Computed values

compound, symmetry, system, method, remark, result
Al2PAs, "R3m, No. 160", -, LDA, doubtful: it includes the strain energy of another functional's geometry, heat of formation -0.5 eV per atom
Ba3SrO2I4, "Cm, No. 8", -, PBE, -, alloy formation enthalpy from the Ibam parent compounds Sr2OI2 and Ba2OI2 2.617 meV/atom
Nb2CN, "C2/m, No. 12", "(100) face, 13.4 Å thick film", r2SCAN+rVV10, doubtful: it includes the strain energy of another functional's geometry, surface energy γ 1.7 J/m2
MoWS4, -, "neutral sulfur-on-tungsten antisite (S(W)) in a sheet, periodic cell with 36 atoms", PBE, -, ionization potential (IP) 5.4 eV
metallic silver (Ag), "R-3m, No. 166", "(0001) face, 4.7 Å thick film", PBEsol, -, "near-Fermi-level density of states (DOS, window half-width ≈ 0.2 eV) 0.291 states/eV per atom"
rocksalt caesium bromide, -, "neutral vacant bromine site (Va(Br)), bromine-rich, 32 atoms/cell", PBEsol, -, E_form 4.1 eV
TaNbCN, "R3m, No. 160", "(11-20) face, 6.3 Å thick film", PBEsol, -, surface energy γ 3.0 J/m2
HfSnSSe3, P3m1, "neutral S vacancy, 24-atom cell", PBE+D3(BJ), "doubtful: the moment doesn't fit the electron count, so bands are partly filled on this k-mesh", net spin magnetisation per cell 1.459 Bohr magnetons; maximum spin magnetic moment on a single atom 0.205 Bohr magnetons